amorphous InGaZnO4 of low density (5.24 g/cm³), O atom (bonded to 1 In, 1 Ga and 1 Zn; to 1 In, 1 Ga and 2 Zn without the defect; 3.34 Å from the defect) at interstitial H (charge +1; as a hydroxyl; nearest metals In at 2.6 Å, Zn at 2.6 Å, Ga at 2.7 Å, In at 2.8 Å and Zn at 2.8 Å) by HSE06 on r²SCAN geometries (remark: such values missed their lab check; a learned potential made the glass) → oxygen-17 quadrupolar coupling C_Q 4.51 MHz
amorphous indium gallium zinc oxide with an atomic ratio of In:Ga:Zn = 2:1:1, O atom (bonded to 2 In and 1 Ga; 2.94 Å from the defect) at interstitial H (charge -1; as a hydroxyl; nearest metals Ga at 2.4 Å, In at 2.5 Å, In at 2.6 Å, Zn at 2.7 Å and In at 3.0 Å) by HSE06 on r²SCAN geometries (remark: such values missed their lab check; a learned potential made the glass; it may ionize in a larger cell; metals trap two of the electrons, and in HSE06 such forms are almost never as stable as charge +1) → oxygen-17 quadrupolar coupling C_Q 5.11 MHz